First-principles data

When a 2D sheet of ordered Hf0.5Ti0.5NCl (P2_1/m) (2-layer-thick film) is calculated with vdW-DF-cx, the electron affinity is 5.31 eV. When the (010) surface of GaAlSb2 (Pmc21) (15.0 Å film) is calculated with GGA-PBEsol, the electron affinity is 4.06 eV. We ran GGA-PBE on the (001) surface of epsilon-FeSi (P213) (4.5 Å film) (remark: doubtful) and found that its electron affinity is 4.57 eV. We ran PW91 on the (10-10) surface of LiGaS2 (P-3m1) (15.3 Å film) and found that its electron affinity is 4.93 eV. We ran DFT-LDA on a (11-20)-oriented surface of SnGe4Si (P3m1) (H-capped slab of thickness 6.2 Å) and found that its electron affinity is 3.60 eV. We ran r²SCAN on a (100)-oriented surface of ordered Mg0.8Zn0.2S (C2/m) (film thickness 10.6 Å) and found that its electron affinity is 3.47 eV. We ran r²SCAN on a (001)-oriented surface of rutile-type SiO2 (film thickness 8.1 Å) and found that its electron affinity is 3.66 eV. Measurements on SiO2 (phase not stated) find an electron affinity of 0.9 eV. When a 2D sheet of ordered In0.75Ga0.25Se is calculated with GGA-PBEsol (remark: doubtful), the electron affinity is 4.40 eV.